Calculated properties

r2SCAN+rVV10 run on InSbTe in Pnma finished: magnetic moment = 0.00 μB/atom
r2SCAN+U run on monoclinic MnMg₈Cu₁₅O₃₂ in C2/m (remark: the magnetic order is undecided) finished: magnetic moment = 0.07 μB/atom
r2SCAN run on cubic NiU in I2₁3 finished: magnetic moment = 0.55 μB/atom
r2SCAN+U+rVV10 run on tetragonal MoVO₅ in P4/n finished: magnetic moment = 0.00 μB/atom
r2SCAN run on orthorhombic Ta₁₆Al₇GaO₄₈ in Fmmm finished: magnetic moment = 0.00 μB/atom
r2SCAN+rVV10 run on PtTl in P6/mmm finished: magnetic moment = 0.00 μB/atom
r2SCAN+rVV10 run on rhombohedral TiCrN₂ in R3̄m finished: magnetic moment = 0.51 μB/atom
r2SCAN run on orthorhombic Sr₂SiS₄ in Pnma finished: magnetic moment = 0.00 μB/atom